First-principles data

With an NMR calculation (GIPAW in PBEsol, calibrated on measured shifts), we obtain for trigonal YOF (element: F) a site-averaged fluorine-19 NMR chemical shift of -93 ppm.